First-principles data

According to r²SCAN+rVV10, C7H6N2O8 (space group C2) has a formation energy of -0.48 eV per atom.